Simulation summary

With r²SCAN+U, we obtain for Cu2RhTeO6 in P-1 an atomic volume of 12 Å³ per atom. With r²SCAN+rVV10, we obtain for potassium silver tin telluride (K2Ag2SnTe4) in Fmm2, No. 42 a K 3p orbital occupancy per atom of 6.0, a potassium 3p band centre (filled states only, valence band top at zero) of -14.35 eV, an Ag 4d orbital occupancy per atom of 9.9, a silver 4d band centre (filled states only, valence band top at zero) of -4.05 eV, a Sn 5s orbital occupancy per atom of 1.4 and a tin 5s band centre (filled states only, valence band top at zero) of -8.10 eV. With HSE, we obtain for Nd4Si3S12 in R3c, No. 161 (remark: 4f levels left out) a calculated minimum direct band gap of 3.00 eV. Calculations on La9AlGe3S21 in R3, No. 146 with r²SCAN yield an incompressibility of 63 GPa. With r²SCAN + SOC, we obtain for BaAg2SiTe2S2 in C2 a r²SCAN bandgap including SOC of 0.76 eV. With HSE, we obtain for potassium technetium chloride (K2TcCl6) in Fm-3m, No. 225 a calculated minimum direct band gap of 3.25 eV. Calculations on calcium yttrium sulfide (CaYS2) in R-3m, No. 166 with r²SCAN yield an incompressibility of 79 GPa. With r²SCAN, we obtain for barium silver tantalum oxide (BaAg2Ta2O7) in I4/mmm, No. 139 a conduction-band effective mass parallel to the ab plane of 0.79 m_e and an electron m* (∥ c) of 0.43 m_e. With r²SCAN, we obtain for manganese zinc carbide (Mn3ZnC2) in P6_3/mmc, No. 194 a reflection dip wavelength λ_dip of 420 nm and a reflectance at the dip minimum of 43 %. With HSE, we obtain for nickel iron tantalum oxide (Ni2FeTaO6) in R3, No. 146 a calculated band gap Eg of 3.6 eV. With r²SCAN+U, we obtain for Co2O3F in Cmce, No. 64 a Curie-Weiss temperature θCW of -708 K. With r²SCAN+rVV10, we obtain for francium lithium manganese sulfide (FrLiMnS2) in I-4m2, No. 119 a Mn spin moment magnitude (with SOC) of 4.09 μ_B.